With DFT-PBEsol, we obtain for CdNaSe2Tl (space group C2/m) a polycrystalline shear wave velocity of 1.411 km s⁻¹ and a θD from elastic constants of 155.4 K.
With DFT-PBEsol, we obtain for CsGaSe2-mC16 (space group C2/c) (at the lattice parameters of CsAlSe2) a lowest zone-center optical phonon frequency (negative if imaginary) of 28.85 1/cm, a mean clamped-ion dielectric constant of 4.551 and a directionally averaged long-wavelength refractive index of 2.133.
With DFT-r2SCAN, we obtain for Cd2MgS3 (space group P-3m1) ((0001) biaxial strain, ε = +3%) a perpendicular strain ε⊥ along the (0001) normal of -2.235 %.
With rev-vdW-DF2, we obtain for HfTe (space group I4_1md) a lowest zone-center optical phonon frequency (negative if imaginary) of 92.35 1/cm.
Calculations on TiNi2Si2 (space group P4/mbm) with SOGGA11 yield a V/N of 13 Å3/atom.
With optB86b-vdW, we obtain for ZnTiO3 (zinc metatitanate) (space group Cmc2_1) (uniaxially strained by -1.5% along [010]) a V/N of 11 Å3/atom.
Calculations on ordered Rb0.5Li0.5I (space group Cmcm) with PBEsol+D3 yield a V/N of 37 Å3/atom.
As measured, unstrained YZn (Pm-3m) has a band gap of 0 eV (a metal, no gap). With DFT (LDA), we obtain for YZn (space group Pm-3m) (at the lattice parameters of MgY) a calculated bandgap energy of 0.0 eV.
Calculations on AsBaGaRh2 (space group I4mm) with r2SCAN-L yield a V/N of 21 Å3/atom.
With DFT-r2SCAN, we obtain for Ba2IrO6Zn (space group Fm-3m) (at 6 gigapascals) (remark: not the ground state) a magnetization M of 0.3 μ_B/atom.
Calculations on AgN2Pd (space group R-3m) with DFT-PBEsol yield an enthalpy of formation of 0.9 eV per atom.
Calculations on LaRuSn3 (space group I4mm) with PBEsol+DMFT yield a max. long-lived d moment (PM state) of 0.067 μB, a max. d-shell μ_inst of 1.424 μB and a quasiparticle mass enhancement of 1.071.
Calculations on Ag2S2SeSr2 (space group C2/m) with DD-RSH-CAM+SOC yield a calculated bandgap energy of 2.4 eV.
Calculations on Al3P2As (space group P3m1) (+1.5% uniaxial strain along [1-100]) with PET-OMAD-S (machine-learned potential) yield a V/N of 21 Å3/atom.
Calculations on AsNb2Sb3Ta2 (space group Pmm2) with PET-OMat-S (machine-learned potential) yield a V/N of 21 Å3/atom.
Calculations on ordered In0.4Al0.6As (space group R3m) with PET-OMat-S (machine-learned potential) yield an elastic stiffness coefficient c44 of 28.65 GPa, a ν (Hill average) of 0.266, a Vickers hardness HV from an empirical formula of 4.862 GPa, a vL (polycrystal) of 4.788 km s⁻¹, a polycrystalline shear wave velocity of 2.705 km s⁻¹ and a θD from elastic constants of 302.9 K.
Calculations on CaCl6GeNa2 (space group R3) ((0001) biaxial strain, ε = -2.25%) with DFT-r2SCAN yield an a-axis lattice constant of 6.771 Å, a c of 19.03 Å, a D_calc of 2.449 g cm⁻³, a mean nearest-neighbour distance of 2.684 Å, a minimum distance from Cl to its nearest neighbors of 2.650 Å and a distance from Cl to its farthest first-shell neighbor of 2.838 Å.
With DFT-r2SCAN, we obtain for Mo2Si3C5 (space group R3m) (+2% biaxial strain in the (0001) plane) a density of electronic states g(E) within roughly 0.2 eV on either side of the Fermi level of 0.340 states/eV per atom, a ΔE vs. the undeformed cell of 12.26 meV per atom and a mean in-plane stress σ∥ (positive = tensile) of 8.542 GPa.
Calculations on CsH4Po4Rb3 (space group Imm2) with r2SCAN+SOC (remark: doubtful: it includes the strain energy of another functional's geometry) yield an enthalpy of formation of -0.6 eV per atom.
With DFT-PBEsol, we obtain for Ge2HfO8Si (space group I-4m2) (remark: without LO-TO splitting) a highest phonon wavenumber at q = 0 (without LO–TO splitting) of 960 1/cm.
Calculations on Mg3Pd2Sc3Si (space group P-62m) with DFT-r2SCAN yield an enthalpy of formation of -0.5 eV per atom.
With DFT-HSE06, we obtain for C3Ge5 (space group R3m) a lowest zone-center optical phonon frequency (negative if imaginary) of 53.15 1/cm.
With DFT-PBEsol, we obtain for SSbSc2 (space group R-3m) a V/N of 20 Å3/atom.
With DFT-PBEsol, we obtain for AsRuTa (space group F-43m) a V/N of 17 Å3/atom.
Calculations on ordered In0.2Al0.8Sb (space group I-4) with DFT (LDA) (remark: doubtful) yield a conduction-band effective mass of 0.16 m_e.
With PET-MAD-S 1.6 (machine-learned potential), we obtain for AuGaSe3Zn (space group Cm) a Hill shear modulus of 19.99 GPa, a Hill-averaged Young's modulus of 53.27 GPa, a ν (Hill average) of 0.332, a vL (polycrystal) of 3.484 km s⁻¹, a polycrystalline shear wave velocity of 1.747 km s⁻¹ and a θD from elastic constants of 202.1 K.
With DFT-r2SCAN, we obtain for Br6KSr2Tl (space group R3) a V/N of 39 Å3/atom.
With vdW-DF-cx, we obtain for Cd2ZnS2Te (space group P3m1) a V/N of 26 Å3/atom.
With DFT-HSE06, we obtain for Hf2MoAu (space group P4/mmm) a V/N of 19 Å3/atom.
Calculations on Ge5PbSi2 (space group P3m1) with PET-OMat-S (machine-learned potential) yield a lowest zone-center optical phonon frequency (negative if imaginary) of 30.72 1/cm.
With LDA (VWN), we obtain for GaTa2 (space group P6_3/mmc) a calculated bandgap energy of 0.0 eV.
With revTPSS, we obtain for MgTi2Sn (space group P4/mmm) a density of electronic states g(E) within roughly 0.2 eV on either side of the Fermi level of 0.983 states/eV per atom and an average electron speed at the Fermi level of 3.041 10⁵ m/s.